WC run on rhombohedral Al4C3 (R-3m), neutral Al interstitial, under +1.5% of biaxial strain in the (0001) plane, 49-atom cell, Al-rich (remark: doubtful: it includes the strain energy of another functional's geometry) finished: E_f = 3.91 eV
DFT-PBEsol run on Al4As2Ga2PSb3 (Pm, No. 6), silicon atom occupying a gallium lattice site (Si_{Ga}) (next to 1 As, 1 P and 2 Sb), site fraction 1/4 (remark: doubtful) finished: substitution energy = 1.09 eV
DFT-PBEsol run on Hg3Te4Zn (P-43m, No. 215), bismuth atom occupying a tellurium lattice site (Bi_{Te}), site fraction 1/16 finished: unit cell dimension a = 6.408 Å, ⟨d⟩ from the doped site to its 4 NNs = 2.765 Å, volume change per atom = 0.254 %
DFT-PBE run on AuCu3-type lanthanum tristannide(111) surface, film 8.3 angstroms in thickness finished: average distance from each atom to its closest neighbor = 3.184 Å, slab thickness d between the centres of the outermost atoms = 5.635 Å, separation of the closest pair of atoms = 3.089 Å
DFT-PBEsol run on Al2GaInO6 (R3, No. 146), neutral missing indium atom (v_{In}), vs. pure elements, 40 atoms/cell finished: E_f = 7.96 eV
HSE06@PBE run on CdZnTe2 (P3m1) finished: calculated direct band gap = 1.461 eV
PBE+D3(BJ) run on CuPt-ordered GaAlAs2 (R3m), Se substituting for As (next to 1 Al and 3 Ga), 1 in 14 (remark: doubtful: it includes the strain energy of another functional's geometry) finished: substitution energy = 0.42 eV
SevenNet-0 (machine-learned potential) run on AgLiS (I4/mmm, No. 139) finished: elastic constant C44 = 2.52 GPa, maximum phonon frequency at Γ (simulation cell) = 380.4 1/cm, isotropic Poisson ratio (VRH) = 0.391
WC run on Cu3Pt (Pm-3m), (111) surface, 8.5 Å film (remark: doubtful: it includes the strain energy of another functional's geometry) finished: surface energy = 1.70 J m-2
DFT-PBEsol run on CGeSi14 (P3m1, No. 156), neutral missing silicon atom (v_{Si}) (site 2 of 14), supercell of 48 atoms finished: average outward displacement of the defect's nearest neighbors = -0.411 Å, largest displacement magnitude among host-lattice atoms = 0.671 Å
DFT (LDA) run on CO2V2 (I-4m2, No. 119), isolated sheet, layer number N = 1 finished: vacuum work function = 5.82 eV
HSE06@PBE run on Cd2Zn3S4Se (Cm), neutral Zn-on-Cd antisite (next to 3 S and 1 Se), 30-atom cell finished: calculated maximum bandgap in the neighbourhood of the Fermi energy = 1.521 eV, calculated energy gap between occupied and unoccupied states = 1.521 eV
DFT-PBE run on Ga2NP (P3m1, No. 156) (remark: doubtful: it includes the strain energy of another functional's geometry) finished: ΔEf = -0.13 eV/atom
DFT-PBEsol run on Ge5N8Si (R-3m, No. 166), bismuth atom occupying a germanium lattice site (Bi_{Ge}) (4-fold site), site fraction 1/10 finished: substitution energy = 4.25 eV
PET-OMAD-S (machine-learned potential) run on HfN3Ti2 (P-3m1, No. 164) finished: bulk modulus = 254 GPa
DFT-PBEsol run on CdS4SeZn4(11-20) surface (R3m, No. 160), film 7.9 angstroms in thickness finished: conduction band minimum below the vacuum level = 3.81 eV